Relaxed structures from a DFT study of interstitial O near the interface of SiO2 on the polar faces of 4H-SiC

They can include metastable forms and reference structures, such as a clean host or a free molecule. Learned potentials proposed many of the starting structures, and made any amorphous part.

A periodic cell (C91H8O64Si120, charge -2), relaxed in r2SCAN:
283
Lattice="11.0972 0 0 -0.4268 11.089 0 -0.8096 0.6209 25.9901" pbc="T T T"
C 4.079 4.635 0.508
C 3.194 7.619 0.594
C 7.962 1.031 0.739
C 4.934 1.627 0.652
C 0.984 5.298 0.73
C 8.274 8.999 0.682
C 10.85 0.098 0.764
C 1.894 2.376 0.764
C 10.021 3.042 0.79
C 7.034 3.887 0.783
C 9.188 6.063 0.82
C 0.192 8.28 0.803
C 5.304 9.803 0.785
C 2.321 10.554 0.758
C 6.161 6.847 0.85
Si 2.782 5.856 1.143
Si 3.641 2.91 1.223
Si 7.037 10.293 1.242
Si 6.599 2.176 1.339
Si 5.761 5.177 1.284
Si 7.803 7.293 1.332
Si 4.928 8.035 1.301
Si 1.918 8.798 1.317
Si 1.462 0.651 1.37
Si 0.613 3.576 1.377
Si 8.735 4.318 1.379
Si -0.224 6.577 1.431
Si 9.97 9.475 1.358
Si 4.043 11.027 1.353
Si 9.635 1.353 1.489
C 2.761 5.84 3.125
C 6.599 2.142 3.239
C 3.626 2.892 3.168
C 5.732 5.082 3.228
C 4.868 8.079 3.236
C 1.912 8.798 3.226
C 7.04 10.299 3.186
C 4.038 11.031 3.244
C 1.473 0.662 3.26
C 9.606 1.38 3.332
C 0.626 3.604 3.265
C 8.742 4.351 3.265
C -0.21 6.566 3.295
C 7.904 7.315 3.26
C 10.005 9.512 3.256
Si 6.179 0.417 3.847
Si 3.192 1.175 3.846
Si 5.316 3.381 3.846
Si 2.352 4.125 3.81
Si 7.438 5.594 3.848
Si 4.466 6.339 3.811
Si 1.51 7.066 3.84
Si 6.595 8.552 3.82
Si 0.215 1.889 3.911
Si 8.302 2.628 3.881
Si 10.45 4.84 3.884
Si 9.586 7.796 3.889
Si 3.614 9.298 3.862
Si 0.624 10.015 3.864
Si 8.729 10.738 3.886
C 2.35 4.122 5.739
C 4.46 6.338 5.738
C 6.596 8.561 5.743
C 6.176 0.41 5.756
C 3.188 1.169 5.763
C 0.206 1.893 5.797
C 8.302 2.627 5.774
C 5.317 3.367 5.761
C 10.45 4.846 5.775
C 7.45 5.589 5.757
C 1.502 7.07 5.752
C 9.599 7.805 5.785
C 3.608 9.305 5.772
C 0.627 10.026 5.774
C 8.73 10.749 5.781
Si 1.487 0.664 6.397
Si 9.583 1.39 6.381
Si 6.59 2.13 6.377
Si 3.618 2.888 6.385
Si 0.647 3.626 6.376
Si 8.733 4.358 6.37
Si 5.736 5.105 6.356
Si 2.772 5.842 6.378
Si -0.207 6.576 6.37
Si 7.872 7.324 6.358
Si 4.89 8.064 6.364
Si 1.913 8.796 6.387
Si 10.018 9.528 6.396
Si 7.02 10.27 6.389
Si 4.041 11.023 6.387
C 7.869 7.332 8.247
C 1.485 0.669 8.299
C 9.583 1.391 8.265
C 6.589 2.125 8.271
C 3.618 2.885 8.296
C 0.65 3.627 8.266
C 8.738 4.356 8.259
C 5.733 5.11 8.254
C 2.765 5.841 8.289
C -0.205 6.58 8.257
C 4.892 8.064 8.274
C 1.911 8.797 8.289
C 10.018 9.536 8.292
C 7.021 10.28 8.294
C 4.041 11.022 8.296
Si 6.998 3.858 8.843
Si 9.168 6.114 8.832
Si 7.88 0.917 8.92
Si 4.889 1.652 8.943
Si 1.915 2.401 8.928
Si 10.045 3.106 8.855
Si 4.04 4.609 8.922
Si 1.059 5.346 8.915
Si 6.17 6.831 8.891
Si 3.195 7.566 8.919
Si 0.203 8.301 8.906
Si 8.302 9.046 8.907
Si 5.315 9.784 8.924
Si 2.337 10.523 8.919
Si -0.658 11.266 8.912
C 10.056 3.096 10.723
C 6.99 3.851 10.7
C 9.167 6.121 10.687
C 7.884 0.925 10.839
C 1.913 2.411 10.843
C 4.043 4.612 10.837
C 1.057 5.344 10.833
C 6.171 6.832 10.797
C 3.197 7.57 10.834
C 0.198 8.297 10.804
C 8.3 9.048 10.81
C 5.314 9.787 10.837
C 2.332 10.527 10.815
C -0.662 11.277 10.811
C 4.885 1.653 10.881
Si 8.737 4.356 11.114
Si 1.478 0.677 11.421
Si 5.776 5.095 11.401
Si -0.253 6.563 11.409
Si 7.886 7.301 11.399
Si 1.901 8.802 11.43
Si 10.018 9.545 11.408
Si 9.592 1.427 11.463
Si 6.611 2.167 11.462
Si 3.606 2.904 11.512
Si 0.609 3.623 11.467
Si 2.769 5.846 11.467
Si 4.906 8.063 11.474
Si 7.024 10.282 11.453
Si 4.027 11.001 11.489
C 8.743 4.342 12.841
C 1.482 0.681 13.282
C 5.82 5.085 13.285
C -0.281 6.537 13.315
C 7.905 7.274 13.299
C 1.882 8.801 13.309
C 10.021 9.563 13.281
C 7.024 10.284 13.347
C 9.589 1.455 13.449
C 6.624 2.183 13.399
C 0.569 3.629 13.425
C 2.787 5.864 13.377
C 4.923 8.059 13.422
C 4.023 10.985 13.415
C 3.587 2.926 13.483
Si 7.64 5.442 13.816
Si 8.36 2.883 13.9
Si 10.199 4.797 13.869
Si 4.56 6.303 13.942
Si 1.425 7.078 13.913
Si 9.6 7.819 13.865
Si 0.622 10.05 13.903
Si 8.733 10.78 13.95
Si 6.171 0.436 13.983
Si 3.168 1.151 13.981
Si 0.231 1.877 14.011
Si 5.353 3.419 13.986
Si 6.667 8.53 13.981
Si 2.248 4.202 14.063
Si 3.56 9.221 14.051
C 8.723 4.412 15.167
H 1.262 7.155 15.359
O 9.542 7.952 15.495
O 6.047 0.464 15.596
O 2.962 1.03 15.613
O 5.521 3.638 15.617
O 4.8 6.172 15.57
O 6.995 8.563 15.613
O 0.673 10.219 15.551
O 8.737 10.521 15.582
O 0.437 1.666 15.673
O 1.979 4.496 15.676
O 3.326 8.954 15.668
Si 1.536 0.55 16.247
Si 8.49 9.011 16.158
H 8.702 4.451 16.253
Si 5.193 4.928 16.551
H 10.399 1.754 17.126
Si 2.395 5.147 17.116
O 2.446 6.764 17.103
Si 3.084 8.261 17.137
Si 6.234 0.745 17.167
O 7.451 1.796 17.323
O 3.872 4.574 17.409
O 6.272 5.306 17.678
O 8.777 8.955 17.718
O 4.899 1.427 17.797
O 4.546 8.196 17.796
O 6.134 10.387 17.825
O 1.226 11.511 17.844
O 10.004 1.509 17.974
O 2.088 9.12 18.081
O 1.491 4.604 18.339
Si 8.602 2.158 18.405
O 8.746 3.779 18.511
Si 5.593 9.081 18.646
O 8.954 6.483 18.702
Si 8.39 7.986 18.958
O 6.783 8.066 19.025
Si 1.478 10.335 18.97
Si 4.552 2.235 19.172
O 2.985 2.626 19.25
Si 5.875 5.076 19.294
O 5.487 3.506 19.397
Si 8.709 5.077 19.492
Si 1.882 3.722 19.666
O 0.056 10.026 19.655
O 8.14 1.466 19.792
H 4.823 5.966 19.753
O 4.86 9.669 19.924
O 7.243 5.214 20.143
O 0.53 3.001 20.194
O 2.495 10.686 20.195
O 9.05 8.593 20.281
O 4.919 1.223 20.36
O 9.818 4.872 20.639
Si 4.053 10.797 20.706
Si 10.086 9.697 20.833
O 2.438 4.66 20.884
Si 8.658 1.175 21.299
Si -0.504 3.611 21.305
O 9.249 10.999 21.303
O 9.526 2.485 21.723
O 1.052 6.705 21.755
O 5.373 7.416 21.943
O -0.229 9.03 22.076
O 7.345 0.943 22.227
Si 1.674 5.268 22.196
O 4.521 10.681 22.243
O 0.427 4.223 22.494
Si 0.201 7.642 22.772
Si 5.62 11.528 23.103
O 9.973 6.79 23.199
O 2.525 5.516 23.535
Si 5.32 7.488 23.477
O 5.211 1.594 23.829
O 8.842 4.461 24.108
O 1.129 7.938 24.058
O 3.915 8.177 24.102
O 6.692 8.245 24.145
O 9.757 2.021 24.318
O 4.093 3.72 24.253
O 5.1 6.02 24.259
O 2.389 10.123 24.333
O 8.684 10.367 24.334
O 6.153 10.676 24.344
O -0.008 11.235 24.34
O 2.614 1.587 24.373
Si 9.588 5.888 24.479
Si 3.738 5.237 24.606
Si 2.5 8.546 24.71
Si 4.065 2.224 24.757
Si 7.274 9.597 24.797
Si 1.498 11.313 24.905
Si 9.611 11.604 24.886
Si 8.801 3.121 25.051
O 7.446 2.147 25.33
O -0.094 5.656 25.289
O 8.568 6.788 25.36
H 1.004 3.012 25.659
H 6.249 4.536 25.677
H -0.641 8.841 25.699
H 4.464 10.413 25.682

A periodic cell (C91H8O64Si120, charge -1, net moment 1 μB), relaxed in r2SCAN:
283
Lattice="11.0972 0 0 -0.4268 11.089 0 -0.8096 0.6209 25.9901" pbc="T T T"
C 4.073 4.65 0.521
C 4.934 1.64 0.638
C 3.195 7.644 0.644
C 7.965 1.048 0.743
C 1.077 5.328 0.677
C 9.134 6.046 0.721
C 6.17 6.874 0.688
C 8.28 9.046 0.706
C 10.86 0.123 0.76
C 1.891 2.392 0.753
C 10.009 3.065 0.765
C 7.032 3.889 0.776
C 0.191 8.289 0.767
C 5.313 9.828 0.789
C 2.319 10.567 0.754
Si 3.631 2.914 1.224
Si 2.813 5.88 1.215
Si 6.598 2.18 1.342
Si 0.592 3.587 1.339
Si 5.753 5.142 1.28
Si -0.252 6.555 1.316
Si 7.859 7.327 1.34
Si 4.898 8.095 1.327
Si 1.901 8.821 1.33
Si 7.04 10.336 1.276
Si 1.464 0.671 1.37
Si 8.738 4.323 1.369
Si 9.991 9.505 1.359
Si 4.036 11.05 1.351
Si 9.641 1.381 1.478
C 6.595 2.158 3.235
C 3.626 2.906 3.159
C 0.626 3.626 3.237
C 5.737 5.122 3.194
C 2.776 5.86 3.153
C -0.231 6.57 3.215
C 7.878 7.331 3.231
C 4.889 8.082 3.219
C 1.905 8.812 3.223
C 10.008 9.528 3.247
C 7.039 10.322 3.197
C 4.037 11.043 3.237
C 1.474 0.678 3.255
C 9.609 1.398 3.321
C 8.737 4.36 3.253
Si 3.19 1.187 3.848
Si 5.316 3.398 3.834
Si 2.348 4.137 3.809
Si 7.446 5.602 3.842
Si 4.466 6.353 3.832
Si 1.489 7.075 3.82
Si 6.6 8.581 3.833
Si 6.174 0.437 3.856
Si 0.216 1.908 3.902
Si 8.302 2.64 3.878
Si 10.446 4.854 3.861
Si 9.589 7.806 3.858
Si 3.611 9.311 3.854
Si 0.623 10.034 3.867
Si 8.734 10.76 3.886
C 5.317 3.388 5.742
C 2.347 4.13 5.728
C 7.447 5.601 5.742
C 4.463 6.351 5.736
C 1.489 7.078 5.73
C 6.596 8.572 5.738
C 6.172 0.423 5.753
C 3.188 1.179 5.756
C 0.206 1.907 5.785
C 8.3 2.636 5.765
C 10.448 4.857 5.753
C 9.592 7.811 5.754
C 3.61 9.308 5.756
C 0.625 10.037 5.768
C 8.73 10.761 5.773
Si 1.485 0.676 6.394
Si 9.584 1.402 6.377
Si 6.589 2.144 6.373
Si 3.616 2.899 6.38
Si 0.643 3.637 6.37
Si 8.733 4.367 6.362
Si 5.736 5.117 6.359
Si 2.764 5.851 6.37
Si -0.214 6.583 6.36
Si 7.872 7.333 6.354
Si 4.89 8.075 6.37
Si 1.908 8.802 6.377
Si 10.015 9.535 6.388
Si 7.02 10.284 6.39
Si 4.04 11.031 6.385
C 8.735 4.362 8.246
C 5.731 5.117 8.246
C -0.21 6.586 8.243
C 7.867 7.338 8.236
C 1.481 0.676 8.289
C 9.581 1.397 8.255
C 6.584 2.132 8.261
C 3.616 2.891 8.284
C 0.646 3.634 8.255
C 2.761 5.848 8.275
C 4.89 8.071 8.268
C 1.909 8.801 8.275
C 10.014 9.54 8.278
C 7.018 10.286 8.287
C 4.037 11.026 8.287
Si 10.042 3.112 8.85
Si 6.997 3.863 8.838
Si 9.165 6.118 8.826
Si 7.878 0.923 8.915
Si 4.885 1.657 8.939
Si 1.912 2.407 8.922
Si 4.036 4.614 8.916
Si 1.055 5.352 8.907
Si 6.168 6.837 8.888
Si 3.191 7.571 8.915
Si 0.2 8.305 8.899
Si 8.3 9.051 8.902
Si 5.312 9.79 8.923
Si 2.333 10.527 8.914
Si -0.661 11.271 8.906
C 10.052 3.098 10.714
C 6.987 3.851 10.692
C 9.163 6.122 10.678
C 7.88 0.926 10.83
C 1.908 2.412 10.832
C 4.038 4.613 10.827
C 1.052 5.346 10.821
C 6.167 6.834 10.789
C 3.193 7.571 10.825
C 0.195 8.299 10.793
C 8.297 9.049 10.801
C 5.311 9.788 10.831
C 2.328 10.527 10.806
C -0.667 11.277 10.802
C 4.881 1.654 10.872
Si 8.733 4.357 11.11
Si 1.473 0.678 11.416
Si 5.772 5.096 11.395
Si -0.256 6.564 11.402
Si 7.883 7.302 11.394
Si 1.897 8.802 11.426
Si 10.014 9.546 11.403
Si 7.021 10.283 11.449
Si 9.588 1.428 11.46
Si 6.607 2.166 11.458
Si 3.601 2.903 11.506
Si 0.604 3.624 11.461
Si 2.764 5.847 11.459
Si 4.902 8.064 11.47
Si 4.022 11.001 11.487
C 8.739 4.339 12.835
C 1.476 0.677 13.275
C 5.814 5.081 13.276
C -0.285 6.535 13.306
C 7.9 7.271 13.291
C 1.877 8.798 13.302
C 10.016 9.559 13.274
C 7.02 10.28 13.34
C 9.584 1.451 13.445
C 6.619 2.176 13.392
C 0.563 3.625 13.417
C 2.781 5.859 13.366
C 4.917 8.055 13.415
C 4.018 10.981 13.413
C 3.58 2.92 13.472
Si 7.635 5.439 13.809
Si 8.355 2.88 13.895
Si 10.195 4.794 13.863
Si 4.552 6.298 13.933
Si 1.42 7.074 13.906
Si 9.595 7.815 13.858
Si 0.617 10.046 13.899
Si 8.728 10.774 13.948
Si 6.168 0.428 13.98
Si 3.16 1.145 13.98
Si 0.227 1.872 14.008
Si 5.346 3.412 13.972
Si 6.661 8.526 13.976
Si 3.554 9.215 14.049
Si 2.244 4.197 14.053
C 8.717 4.41 15.162
H 1.261 7.148 15.353
O 9.538 7.942 15.488
O 0.666 10.209 15.546
O 6.054 0.434 15.595
O 2.951 1.018 15.613
O 5.506 3.621 15.602
O 4.784 6.16 15.56
O 6.987 8.557 15.608
O 8.732 10.509 15.579
O 0.434 1.657 15.669
O 1.979 4.484 15.665
O 3.323 8.939 15.667
H 8.696 4.452 16.248
Si 8.485 8.997 16.154
Si 1.527 0.535 16.251
Si 5.178 4.91 16.532
H 10.387 1.738 17.092
Si 2.388 5.127 17.11
O 2.44 6.744 17.101
Si 3.074 8.242 17.133
Si 6.212 0.736 17.165
O 7.422 1.791 17.333
O 3.867 4.556 17.406
O 6.271 5.281 17.649
O 8.758 8.929 17.716
O 4.857 1.411 17.765
O 4.535 8.18 17.805
O 9.987 1.468 17.929
O 6.09 10.388 17.865
O 1.207 11.479 17.852
O 2.078 9.094 18.084
O 1.487 4.571 18.328
Si 8.604 2.136 18.39
O 8.775 3.751 18.514
O 8.963 6.454 18.71
Si 5.588 9.055 18.654
O 6.78 8.04 19.038
Si 8.395 7.954 18.961
Si 1.473 10.306 18.981
Si 4.543 2.2 19.157
O 2.988 2.612 19.299
Si 5.893 5.019 19.253
O 5.49 3.461 19.37
Si 8.722 5.048 19.504
Si 1.868 3.711 19.671
H 4.838 5.908 19.727
O 0.086 9.984 19.727
O 8.159 1.428 19.775
O 4.876 9.56 19.997
O 7.24 5.164 20.107
O 0.525 2.971 20.192
O 2.525 10.657 20.183
O 4.964 1.164 20.316
O 9.056 8.564 20.278
O 9.821 4.838 20.66
Si 4.074 10.76 20.7
O 2.385 4.696 20.876
Si 10.083 9.646 20.878
Si 8.668 1.142 21.279
Si -0.506 3.568 21.316
O 9.237 10.954 21.32
O 9.535 2.435 21.727
O 0.918 6.669 21.824
O 7.342 0.93 22.198
Si 1.602 5.251 22.205
O -0.308 8.978 22.167
O 4.535 10.667 22.251
O 0.432 4.144 22.517
O 7.47 6.406 22.689
Si 0.093 7.582 22.89
Si 5.617 11.574 23.077
O 2.532 5.557 23.491
O 9.973 6.768 23.511
O 5.192 1.656 23.756
Si 8.497 6.065 23.776
O 8.614 4.407 24.032
O 1.134 7.915 24.1
O 4.03 3.726 24.239
O 9.764 2.076 24.332
O 5.065 5.991 24.341
O 3.922 8.17 24.27
O 6.575 8.424 24.256
O 2.384 10.114 24.341
O 8.689 10.434 24.334
O -0.007 11.259 24.331
O 2.619 1.577 24.362
O 6.157 10.816 24.383
Si 3.652 5.215 24.61
Si 4.061 2.227 24.735
Si 5.338 7.524 24.789
Si 2.441 8.555 24.774
Si 7.284 9.762 24.846
Si 1.494 11.319 24.899
Si 9.629 11.67 24.882
Si 8.756 3.169 25.016
O 7.431 2.144 25.345
O 8.106 6.664 25.298
O 0.182 5.532 25.393
H 1.006 3.019 25.647
H 6.252 4.504 25.671
H -0.632 8.902 25.66
H 4.474 10.453 25.687

A periodic cell (C91H8O64Si120, charge -1, net moment 1 μB), relaxed in r2SCAN:
283
Lattice="11.0972 0 0 -0.4268 11.089 0 -0.8096 0.6209 25.9901" pbc="T T T"
C 4.055 4.609 0.517
C 3.164 7.62 0.635
C 8.317 9.017 0.599
C 7.991 1.054 0.697
C 4.937 1.629 0.67
C 0.974 5.307 0.724
C 6.131 6.848 0.716
C 10.886 0.157 0.807
C 1.897 2.389 0.784
C 10.013 3.094 0.828
C 7.038 3.894 0.786
C 9.188 6.076 0.816
C 0.193 8.301 0.793
C 5.32 9.809 0.752
C 2.329 10.56 0.77
Si 2.755 5.847 1.167
Si 7.08 10.301 1.173
Si 6.615 2.171 1.333
Si 3.633 2.89 1.251
Si 5.734 5.125 1.297
Si 7.855 7.343 1.292
Si 4.878 8.082 1.321
Si 1.896 8.819 1.339
Si 9.983 9.514 1.33
Si 1.48 0.67 1.405
Si 0.613 3.592 1.395
Si 8.737 4.34 1.405
Si -0.225 6.6 1.423
Si 4.052 11.03 1.356
Si 9.646 1.387 1.497
C 2.756 5.841 3.129
C 7.05 10.311 3.146
C 6.607 2.15 3.23
C 3.629 2.895 3.179
C 5.73 5.108 3.203
C 7.88 7.325 3.207
C 4.88 8.076 3.213
C 1.909 8.806 3.234
C 10.006 9.527 3.239
C 4.047 11.031 3.24
C 1.486 0.672 3.282
C 9.607 1.398 3.336
C 0.628 3.615 3.276
C 8.736 4.367 3.277
C -0.214 6.576 3.285
Si 6.189 0.421 3.836
Si 5.32 3.384 3.841
Si 2.349 4.126 3.826
Si 7.44 5.608 3.844
Si 4.454 6.343 3.816
Si 1.501 7.074 3.845
Si 6.602 8.577 3.807
Si 3.199 1.175 3.862
Si 0.217 1.899 3.921
Si 8.304 2.639 3.888
Si 10.449 4.852 3.889
Si 9.582 7.812 3.865
Si 3.612 9.306 3.859
Si 0.62 10.026 3.871
Si 8.731 10.751 3.874
C 6.178 0.416 5.743
C 5.319 3.38 5.747
C 2.348 4.126 5.742
C 7.443 5.602 5.745
C 4.456 6.345 5.728
C 1.496 7.074 5.748
C 6.594 8.569 5.723
C 3.192 1.172 5.767
C 0.205 1.899 5.799
C 8.3 2.635 5.773
C 10.446 4.853 5.773
C 9.586 7.81 5.761
C 3.61 9.304 5.76
C 0.623 10.029 5.774
C 8.727 10.756 5.769
Si 1.485 0.668 6.399
Si 9.581 1.395 6.38
Si 6.59 2.136 6.372
Si 3.619 2.893 6.386
Si 0.642 3.631 6.38
Si 8.728 4.366 6.368
Si 5.733 5.113 6.356
Si 2.766 5.846 6.38
Si -0.216 6.583 6.365
Si 7.866 7.332 6.353
Si 4.89 8.069 6.362
Si 1.909 8.799 6.384
Si 10.011 9.533 6.388
Si 7.02 10.278 6.384
Si 4.045 11.025 6.384
C 5.726 5.113 8.246
C -0.214 6.585 8.248
C 7.862 7.335 8.237
C 1.48 0.672 8.294
C 9.576 1.392 8.258
C 6.581 2.127 8.261
C 3.614 2.887 8.29
C 0.643 3.631 8.263
C 8.73 4.36 8.251
C 2.759 5.844 8.283
C 4.888 8.066 8.265
C 1.907 8.799 8.281
C 10.01 9.537 8.28
C 7.015 10.281 8.284
C 4.037 11.022 8.288
Si 6.991 3.859 8.838
Si 9.161 6.117 8.827
Si 7.873 0.918 8.914
Si 4.883 1.653 8.939
Si 1.909 2.403 8.924
Si 10.037 3.108 8.851
Si 4.033 4.611 8.919
Si 1.051 5.35 8.91
Si 6.164 6.833 8.887
Si 3.189 7.568 8.915
Si 0.196 8.304 8.9
Si 8.296 9.048 8.901
Si 5.31 9.785 8.92
Si 2.333 10.524 8.914
Si -0.665 11.267 8.906
C 10.045 3.096 10.715
C 6.979 3.849 10.693
C 9.157 6.12 10.68
C 7.873 0.923 10.829
C 1.903 2.411 10.833
C 4.034 4.611 10.83
C 1.047 5.345 10.823
C 6.162 6.831 10.79
C 3.189 7.569 10.825
C 0.189 8.297 10.795
C 8.291 9.046 10.8
C 5.306 9.784 10.829
C 2.324 10.525 10.806
C -0.673 11.275 10.802
C 4.876 1.651 10.873
Si 8.727 4.355 11.109
Si 1.468 0.676 11.411
Si 5.766 5.094 11.396
Si -0.263 6.563 11.403
Si 7.877 7.3 11.394
Si 1.892 8.801 11.422
Si 10.008 9.543 11.402
Si 7.016 10.279 11.445
Si 9.581 1.425 11.456
Si 6.601 2.164 11.457
Si 3.596 2.902 11.505
Si 0.598 3.623 11.458
Si 2.759 5.845 11.46
Si 4.897 8.061 11.468
Si 4.017 10.998 11.483
C 8.73 4.338 12.835
C 1.468 0.677 13.268
C 5.807 5.081 13.28
C -0.294 6.534 13.308
C 7.893 7.271 13.293
C 1.87 8.797 13.299
C 10.007 9.557 13.274
C 7.014 10.277 13.335
C 9.575 1.45 13.439
C 6.611 2.175 13.394
C 0.555 3.626 13.411
C 2.773 5.859 13.368
C 4.909 8.054 13.414
C 4.011 10.979 13.408
C 3.574 2.921 13.471
Si 7.628 5.438 13.81
Si 8.348 2.878 13.893
Si 10.187 4.793 13.861
Si 4.543 6.298 13.934
Si 1.412 7.074 13.905
Si 9.587 7.815 13.861
Si 0.608 10.045 13.889
Si 8.72 10.774 13.944
Si 6.162 0.424 13.973
Si 3.154 1.146 13.968
Si 0.217 1.874 13.993
Si 5.339 3.412 13.973
Si 6.652 8.525 13.972
Si 3.546 9.214 14.044
Si 2.233 4.195 14.051
C 8.712 4.406 15.161
H 1.249 7.152 15.351
O 9.525 7.944 15.493
O 0.653 10.214 15.535
O 6.057 0.414 15.588
O 2.942 1.023 15.598
O 5.499 3.627 15.605
O 4.769 6.162 15.565
O 6.972 8.559 15.606
O 8.722 10.51 15.578
O 0.418 1.666 15.652
O 1.96 4.48 15.666
O 3.309 8.933 15.66
Si 1.512 0.547 16.224
H 8.693 4.446 16.247
Si 8.468 8.999 16.15
Si 5.157 4.911 16.534
H 10.368 1.775 17.069
Si 2.361 5.122 17.111
O 2.41 6.738 17.105
Si 3.043 8.239 17.123
Si 6.187 0.74 17.153
O 7.422 1.762 17.334
O 3.843 4.555 17.408
O 4.843 1.479 17.693
O 6.236 5.283 17.67
O 8.717 8.935 17.718
O 4.5 8.17 17.806
O 1.192 11.505 17.82
O 9.995 1.537 17.929
O 6.016 10.402 17.89
O 2.037 9.1 18.053
O 1.458 4.569 18.334
Si 8.587 2.138 18.395
O 8.677 3.764 18.512
O 8.899 6.457 18.718
Si 5.528 9.06 18.668
Si 1.413 10.317 18.932
Si 8.351 7.968 18.963
Si 4.5 2.207 19.107
O 6.737 8.065 19.065
O 2.932 2.573 19.242
Si 5.834 5.029 19.265
O 5.422 3.478 19.403
Si 8.654 5.049 19.503
O -0.015 10.021 19.605
Si 1.827 3.669 19.654
H 4.787 5.931 19.734
O 8.174 1.437 19.787
O 4.788 9.534 20.008
O 7.177 5.204 20.15
O 4.927 1.133 20.217
O 0.468 2.967 20.19
O 2.435 10.663 20.155
O 9.022 8.553 20.29
O 9.741 4.813 20.663
Si 3.985 10.766 20.664
Si 10.066 9.663 20.825
O 2.407 4.589 20.881
Si 8.627 1.12 21.309
Si -0.564 3.555 21.32
O 9.219 10.945 21.322
O 9.493 2.42 21.787
O 1.091 6.664 21.755
O -0.145 8.987 21.993
O 7.255 0.91 22.151
Si 1.633 5.197 22.185
O 4.381 10.733 22.218
O 0.382 4.179 22.491
Si 0.203 7.61 22.74
O 10.011 6.702 23.142
Si 5.596 11.424 23.074
O 2.499 5.411 23.53
O 8.827 8.941 23.848
O 5.279 1.437 23.986
O 8.783 4.515 24.103
O 1.114 7.88 24.056
O 6.142 10.362 24.11
O 4.139 3.636 24.222
O 5.033 5.929 24.336
O 3.879 8.113 24.263
O 6.635 8.069 24.331
O 2.343 10.084 24.338
O 2.641 1.552 24.375
O 8.445 11.01 24.375
O -0.022 11.261 24.363
O 10.012 2.295 24.453
Si 9.608 5.89 24.464
Si 3.661 5.102 24.62
Si 7.495 9.55 24.618
Si 4.096 2.152 24.784
Si 5.272 7.46 24.832
Si 2.409 8.53 24.77
Si 10.097 0.744 24.935
Si 1.486 11.304 24.914
Si 8.84 3.216 25.082
O 7.513 2.202 25.309
O -0.079 5.639 25.287
O 8.604 6.762 25.376
H 4.465 10.418 25.648
H 1.002 3.015 25.68
H 6.27 4.518 25.682
H -0.66 8.869 25.686
